{"compound": "O⁺ fragment ion production via e⁻ + RuO2Br2 → RuOBr2 + O⁺ + 2e⁻ in the gas phase", "method": "B2GP-PLYP-D3(BJ)//ωB97X-D3(BJ)", "remark": "not checked against measurements; a ground state's spin is unsure", "thermochemical onset at 0 K [eV]": 17.95}
{"compound": "dissociative ionization of gaseous Co(CO)(NO)(PF3) to Co(CO)(PF3)⁺ + NO + 2e⁻ by electron impact", "method": "PBE0-D3(BJ)//ωB97X-D3(BJ)", "remark": "not checked against measurements", "thermochemical onset at 0 K [eV]": 8.67}
{"compound": "the gas-phase ion-pair formation e⁻ + THF → C4H7O⁺ (SMILES [CH]1CCCO1) + H⁻ + e⁻", "system": "parent molecule: tetrahydrofuran", "method": "CCSD(T)//ωB97X-D3(BJ)", "remark": "not checked against measurements", "thermochemical onset at 0 K [eV]": 9.42}
{"compound": "gas-phase dissociative ionization e⁻ + ScMe2 → ScMe⁺ + CH3 + 2 e⁻", "method": "r2SCAN-D4//ωB97X-D3(BJ)", "remark": "not checked against measurements", "thermochemical onset at 0 K [eV]": 8.63}